Calculated properties

Crystal; Symmetry; Case; Method; Remark; Result
Ru2Si; Pnma, No. 62; single phosphorus impurity atom; r2SCAN meta-GGA; it replaces Si; "heat of solution at saturation 0.05 eV; change of volume -0.6 Å³ per solute atom"
Fe3C-type Pd3Si; -; single arsenic impurity atom; r2SCAN meta-GGA; it replaces Si; "heat of solution at saturation 0.04 eV; change of volume 4.4 Å³ per solute atom"
nickel monosilicide; Pmmn, No. 59; single tin impurity atom; r2SCAN meta-GGA; it replaces Si; "heat of solution at saturation 1.73 eV; change of volume 10.3 Å³ per solute atom"
B20 manganese monosilicide; P213, No. 198; single gallium impurity atom; r2SCAN meta-GGA; it replaces Si; "heat of solution at saturation 0.53 eV; change of volume 4.3 Å³ per solute atom"
rock-salt titanium mononitride; -; dilute point defect Ta_Ti; r2SCAN meta-GGA; -; "heat of solution at saturation 0.48 eV; change of volume 2.7 Å³ per solute atom"
ErP; Fm-3m; dilute S solute; r2SCAN meta-GGA; it replaces P; "heat of solution at saturation -0.23 eV; change of volume -2.9 Å³ per solute atom"
ScV2Al20; Fd-3m, No. 227; single iron impurity atom; r2SCAN meta-GGA; it replaces Al; "heat of solution at saturation 0.53 eV; change of volume -6.2 Å³ per solute atom; solute moment 2.2 μB"
TaW7; P4/mmm, No. 123; single tin impurity atom; r2SCAN meta-GGA; it replaces W; "heat of solution at saturation 1.63 eV; change of volume 3.8 Å³ per solute atom"